Simulation summary

We ran DD-PBE0 + transition-state theory with r2SCAN prefactors on an O vacancy in amorphous Ga-Zn oxide (Ga:Zn = 1:5) (150-atom sample no. 3) (remark: a learned potential made the glass; not checked against measurements) and found that its Ea of defect diffusion in charge state +2, 100–400 °C is 1.69 eV and its base-10 logarithm of the diffusivity prefactor D0 in cm²/s in the +2 charge state, 100–400 °C is -2.1. We ran ωB97M-V/SMD//B3LYP-D4 on the second intermediate in the aqueous cleavage of the Si-N bond of Si(NHSiH3)(OSiH3)(OH)-NHSiH3 (a cluster model of silicon oxynitride) by F⁻ (3 further explicit waters, etchant at 1 mol/L, associative path; at this point: adduct) and found that its WBI(Si–N_leaving) is 0.40, its charge of the central Si in Knizia's intrinsic atomic orbital scheme is 1.83 e, its intrinsic atomic orbital (IAO) charge of the departing nitrogen is -0.95 e and its bond order (Wiberg) of the new Si–F linkage is 0.47. When an N atom (bonded to 2 H and C, and to Al of the surface) of intact adsorbed aniline on clean Al(111) (coverage 0.91 × 10¹⁴ cm⁻²) is calculated with PBEsol ΔSCF on r2SCAN+rVV10 geometries (remark: not checked against measurements), the core-level N 1s binding-energy shift (relative to N bonded to 2 H and C in gaseous aniline, after adding the adsorbate-free surface's work function) is -0.41 eV. We ran B2GP-PLYP-D3(BJ)//ωB97X-D3(BJ) on the gas-phase dissociative ionization e⁻ + WO2I2 → WO2I⁺ + I + 2 e⁻ (remark: not checked against measurements) and found that its Eth (thermochemical, 0 K) is 12.36 eV. When a Si atom (bonded to 4 O at 1.61 to 1.64 Å; 2.3 Å into the amorphous SiO2 from the SiO2/HfO2 interface nearest the channel's upper face) in a stack of HfO2/SiO2 on Si(001) (model 2) is calculated with HSE06 ΔSCF (remark: atoms' shifts narrowly missed their lab check; one small model of the interface; the frozen core made Si's shifts 12% too large in test molecules; includes this model's interface dipole), the Si 2p BE shift (reference: mean Si⁰ peak position inside the Si layer) is 4.00 eV. We ran r²SCAN on S/Ir(100) (fcc) with one S adatom per cell (surface unit cell of area 118 Å²) and found that its average interfacial Ir-S bond length (added atoms to substrate) is 2.40 Å. We ran r2SCAN+rVV10 on an F atom (in C4F6; bonded to C; F-C 1.29 Å; one of 2 alike) of reacted octafluorocyclobutane (split into C4F6 (on Ta) and 2 × F (on Ta)) on clean cubic TaN(100) in a distorted geometry (coverage 0.65 × 10¹⁴ cm⁻²) (remark: the thin slab distorts; the surface is metastable, as it has a lower form; other products may be lower) and found that its height relative to the topmost heavy atom of the surface before adsorption is 3.9 Å. We ran scalar-relativistic Hartree-Fock on a pair of neutral Ga and Ru atoms in vacuum (pair energy minus the sum of the isolated-atom energies, lowest state found) (remark: not checked against measurements) and found that its E_int at R = 1.3 Å is 40.95 eV, its E_int at R = 1.4 Å is 26.54 eV, its E_int at R = 1.5 Å is 17.16 eV, its E_int at R = 1.6 Å is 11.09 eV, its E_int at R = 1.8 Å is 4.384 eV and its E_int at R = 2 Å is 1.590 eV. We ran transition-state theory on ωB97M-V//r2SCAN+rVV10 with a CCSD(T) cluster correction on the etch step (*Si)3SiH + CF2(g) → (*Si)2SiH-CF2-*Si (CF2 inserting into the Si-Si back bond) on Si(111) with one H bonded to every outermost Si atom (1.15 nm² surface cell) (remark: r2SCAN+rVV10 missed its lab check on barriers) and found that its log10 of the pseudo-first-order rate constant in s⁻¹ per free site, from the gas at 1 Torr and 25 °C is -15.6, its log10 of the pseudo-first-order rate constant in s⁻¹ per free site, from the gas at 1 Torr and 250 °C is -8.5, its log10 of the pseudo-first-order rate constant in s⁻¹ per free site, from the gas at 1 Torr and 600 °C is -4.6 and its common logarithm of the elementary-step rate constant in s⁻¹ at 25 °C, referenced to the adsorbed state is -7.2. When Cl at the asymmetric Σ75 52.2° GB with planes (3 -4 0)/(2 -11 10) in face-centred cubic Cu (lowest arrangement found, 8.34 solute atoms per nm²) is calculated with r²SCAN (remark: the solute changed the boundary's structure), the minimum Cl-Cu distance is 2.22 Å, the average Bader partial charge on solute chlorine atoms is -0.56 e and the mean Voronoi volume V_Vor per Cl impurity atom is 19.1 Å³. We ran HSE06 on a substitutional Ti impurity at the In site neighboring an O self-interstitial in bixbyite In2O3 (charge 0, spin 1/2, on the In site with 6 O at a mean 2.19 Å, about C1 symmetry, nucleus: In with 6 O at 2.12 to 2.27 Å, 2.64 Å from the atom with the most spin) (remark: this charge is never the stable one; the sign means little, as η is near 1) and found that its ¹¹⁵In nuclear quadrupole coupling constant is 157 MHz and its nuclear quadrupole coupling asymmetry η is 0.98. When the aqueous conversion of [In(C4H5NO4)(H2O)3]⁺ (octahedral, singlet, ligand bound by 1 amine N and 2 carboxyl O) to [In(C4H6NO4)(OH)(H2O)4]⁺ (octahedral, singlet, ligand bound by 1 carboxyl O, protonated at amine N) (balanced by liquid water; ligand, in any protonation state: L-aspartate) is calculated with r2SCAN-D4/SMD//B3LYP-D4 with no outer waters (remark: not checked against measurements), the standard ΔG at 25 °C is -2.7 kJ mol⁻¹. When an In atom (bonded to 6 O at 2.07 to 2.35 Å) in indium gallium oxide (amorphous, 3 In per 1 Ga) (pristine structure from quench run 4) is calculated with LAK on r2SCAN geometries (remark: such values missed their lab check, which had only other elements; a learned potential made the glass), the ¹¹⁵In nuclear quadrupole coupling constant (C_Q) is 67 MHz. We ran PBEsol + Boltzmann transport with a constant mean free path on LaPtAl in Pnma, No. 62 (crystal structure from r2SCAN, cell edges b, a, c in order of increasing length) (remark: not checked against measurements) and found that its [ρ(B) − ρ(0)]/ρ(0) (orbital, B ⊥ J, mean of three axes, Bλ = 100 T nm) is 3.7 %, its [ρ(B) − ρ(0)]/ρ(0) (orbital, B ⊥ J, mean of three axes, Bλ = 1000 T nm) is 89 %, its orbital Δρ/ρ (B ∥ I, three-axis average, Bℓ = 100 T nm) is 1.9 % and its orbital Δρ/ρ (B ∥ I, three-axis average, Bℓ = 1000 T nm) is 31 %. When the band of the twist of CH2 bonded to C and N (mixed with the rock of CH3 bonded to C; 3 modes per cell) at the reacting site before the step O-H* + O-Hf(NEtMe)3* → (O)2Hf(NEtMe)2* + HNEtMe (earlier: Hf(NEtMe)4 binds at O-H and loses NEtMe as HNEtMe) on amorphous SiO2 with 4.1 OH per nm² (1.5 nm² cell) is calculated with PBEsol (remark: such values missed their lab check in r2SCAN+rVV10; one small patch, and a learned potential made the glass), the intensity-weighted mean harmonic frequency is 1260 cm^-1. We ran LAK on r2SCAN geometries on an H atom (no metal; nearest O at 2.44 and 2.65 Å; H at 0.748 Å) at an O vacancy holding two H (charge +1; as H2; the missing O was bonded to 1 In, 1 Ga and 1 Zn; nearest metals Ga at 2.0 Å, Zn at 2.0 Å, In at 2.9 Å, Ga at 3.1 Å and Ga at 3.2 Å) in amorphous oxide with a metal composition of In:Ga:Zn = 1:2:1 (remark: a learned potential made the glass; this form is never the stable one in HSE06) and found that its s-orbital spin population in the atom's PAW sphere is 0.011 electrons. When one Mo atom on an ideal, vacancy-free GaSe ML membrane (freestanding) is calculated with RPBE on r2SCAN+rVV10 geometries (remark: not checked against measurements; the top is a crossing of two electronic states; a trap on the path costs more to leave; assumes that the spin changes freely), the energy barrier for passing through the monolayer from the landing site is 0.36 eV. We ran rev-vdW-DF2 on CH3CH2NHCH3/δ-Ni2Si(100) (Ni-terminated, axes b < a < c) (remark: this method missed its lab check) and found that its adsorption energy E_ads (negative = bound) is -1.56 eV and its formation energy relative to CH4(g), NH3(g) and H2(g) is 0.88 eV. When interstitial H in amorphous In-Zn oxide (In:Zn = 2:1) (Fermi level at the conduction band minimum, against ½H2) is calculated with r²SCAN (remark: a learned potential made the glass; the activation energy is too high, to judge by measurements), the standard deviation over samples of the lowest formation energy plus long-range migration barrier, charge +1 is 0.04 eV. We ran r2SCAN+rVV10 on the ligand transfer F* + HCl → Cl* + HF, which hands Cl to the added Hf atom (originally bonded to 6 F) on HfF4(100) slab with one more HfF4 unit (1.52 nm² surface cell) and found that its r(Cl-Hf) at the TS, bond formed is 2.65 Å, its r(H-F) at the TS, bond formed is 1.27 Å, its H-Cl separation at the saddle point (bond broken in the reaction) is 1.46 Å, its F-Hf separation at the saddle point (bond broken in the reaction) is 2.05 Å and its ω_imag at the TS, lower bound on its absolute value is 315 cm^-1. We ran ωB97M-V/SMD//B3LYP-D4 on the intermediate in the aqueous cleavage of the Si-H bond of Si(SiH3)3-H (a cluster model of silicon) by water (helped by F⁻) (3 further explicit waters, etchant at 1 mol/L, associative path; at this point: adduct) and found that its WBI(Si–H_leaving) is 0.64, its charge of the central Si in Knizia's intrinsic atomic orbital scheme is 0.26 e, its intrinsic atomic orbital (IAO) charge of the departing hydrogen is -0.29 e and its bond order (Wiberg) of the new Si–O linkage is 0.33. When HfF4 adsorbed on the hydroxylated monoclinic ZrO2 (-111) surface (4.5 bridging OH/nm²) (non-dissociative adsorption, θ = 0.75 nm⁻²) is calculated with r2SCAN+rVV10 (remark: a bond of the surface opens), the surface deformation energy is 1.19 eV, the adsorbate distortion energy is 1.63 eV, the interaction energy between the distorted adsorbate and distorted surface is -6.59 eV, the dispersion component of the adsorption energy from the nonlocal correlation functional is -0.37 eV, the ΔZPE of adsorption is 0.04 eV and the highest harmonic vibrational frequency of the adsorbate is 629 cm^-1. We ran r²SCAN on a substitutional vanadium impurity at the Hf site in monoclinic HfO2 in P21/c, No. 14 (overall spin moment 1 μB when the defect charge is 0, 2 μB when it is -1) (remark: such barriers missed their lab check, and real ones can be far lower) and found that its Marcus barrier for conduction-band electron capture by the 0 charge state is 0.59 eV. When flake-C13 adsorbed on Rh(111) (flake-C13: three fused rings of six bare carbon atoms, around one that they share) is calculated with rev-vdW-DF2 (remark: this method missed its lab check), the reaction energy of formation from gaseous CH4 and gaseous H2 is 20.65 eV.